First-principles data

According to transition-state theory on rev-vdW-DF2//r²SCAN+rVV10, bis(cyclopentadienyl)dimethylhafnium adsorbed on a-TiO2 (4.1 OH/nm²) (in-plane cell area 1.46 nm², pressure of the gas 10 Pa) (remark: not checked against measurements; one patch of a glass that a learned potential made) has a lg θeq for molecular adsorption at 250 °C, with no reactions considered of -6.4.

According to harmonic transition-state theory on r²SCAN+rVV10//rev-vdW-DF2, the reaction Sc(Me-amd)Cp2* → Sc(cyclo[CCHCHCHCH])(Me-amd)(Cp)* + H* on Al/Sc-terminated Al3Sc(111) (Me-amd: N,N'-dimethylacetamidinate) (remark: the same calculation in rev-vdW-DF2 missed its lab check on barriers; a lower path, on which other bonds change too, may exist) has a log10 of the rate constant of the forward reaction in s⁻¹ at 200 °C of 3.2, a log10 of the rate constant of the forward reaction in s⁻¹ at 300 °C of 5.0, a log10 of the rate constant of the forward reaction in s⁻¹ at 400 °C of 6.3, a base-10 logarithm of the per-site reverse rate constant in s⁻¹ at 300 °C and unit coverages of -5.1 and a log10 of the reactive sticking probability at 300 °C of -3.5.

According to harmonic transition-state theory on RPBE//rev-vdW-DF2, the surface reaction CH3NCH_ads → CH3NC_ads + H_ads on single-crystal Ru(0001) has a log10 of the rate constant of the forward reaction in s⁻¹ at 200 °C of 7.6, a log10 of the rate constant of the forward reaction in s⁻¹ at 300 °C of 8.6, a log10 of the rate constant of the forward reaction in s⁻¹ at 400 °C of 9.4 and a base-10 logarithm of the per-site reverse rate constant in s⁻¹ at 300 °C and unit coverages of 7.0.

At the r²SCAN level, a Mo interstitial defect in monoclinic HfO2 (total spin moment of 1 μB in the -3 charge state and 0 μB in the -4 charge state) (remark: one charge is never the lowest (negative U); one charge would lose its carrier to a band) shows a generalized coordinate change ΔQ, charge states -3/-4 of 5.65 amu^½ Å and a largest single-atom relaxation between charge states -3 and -4 of 0.40 angstrom.